First-principles data

Calculations on Nb in place of one Si atom 3.0 Å below the Co/Si-terminated CoSi(100) surface with BEEF-vdW on rescaled rev-vdW-DF2 geometries (remark: the same calculation in rev-vdW-DF2 missed its lab check on pure metals) yield an energy change on moving the impurity to this site from an equivalent site 4.4 Å below the surface of -0.07 eV.

With r2SCAN+rVV10, we obtain for the reaction [C2H5S]* + Hf(NMe2)4 → NMe2* + [C2H5S]Hf(NMe2)3 (Hf(NMe2)4 = tetrakis(dimethylamido)hafnium) at a full inhibitor layer of diethyl sulfide (bound by Et2S → C2H5S* + C2H5*; 2.7 per nm²) on clean tungsten (110) surface (1.48 nm² periodic slab model) (remark: not checked against measurements; from a constrained structure, not a true saddle; the constraint may raise the top) a TS energy relative to separated reactants of 1.48 eV and an energy barrier with respect to the adsorbed state of 2.25 eV.

With harmonic transition-state theory on RPBE//rev-vdW-DF2, we obtain for the surface step SiH3SiH(ads) → SiH3(ads) + SiH(ads) on CsCl-structured RuSi(110) with mixed Ru/Si termination (remark: a bond is so stretched that an adsorbate may be little more than its pieces) a log₁₀ of the forward rate constant k_f (s⁻¹) at 200 °C of 6.4, a log₁₀ of the forward rate constant k_f (s⁻¹) at 300 °C of 7.5 and a log₁₀ of the forward rate constant k_f (s⁻¹) at 400 °C of 8.3.

With HSE06 ΔSCF, we obtain for an O atom (bonded to 1 Zn at 1.93 Å and 3 In at 2.15 to 2.21 Å; 2.5 Å from the defect's centre; 3.1 Å into the amorphous InGaZnO4 from the interface) at an O vacancy with added NH (charge 0; 1.2 Å into the amorphous InGaZnO4 from the interface) in a stack of a-Al2O3/a-InGaZnO4 stack (remark: atoms' shifts narrowly missed their lab check; one small model of the interface) an O 1s core-level shift relative to the same atom in the defect-free structure of -0.13 eV.